{"compound": "GaN", "method": "PET-MAD-S 1.6+D3(BJ) (machine-learned potential)", "formation energy [eV per atom]": -0.73, "experiment": "formation enthalpy -37.7 kcal/mol (standard heat of formation extracted from N2 equilibrium pressure curve, equilibrium N2 pressure)"}
{"compound": "cubic perovskite GeTiO3", "method": "SevenNet-l3i5 (machine-learned potential)", "formation energy [eV per atom]": -1.93}
{"compound": "Y2K2S3O", "space_group": "Pm, no. 6", "method": "MACE-MPA-0 (machine-learned potential)", "formation energy [eV per atom]": -2.09}
{"compound": "Er2CoC4", "space_group": "Ibam", "method": "GGA-PBE", "formation energy [eV per atom]": -0.30}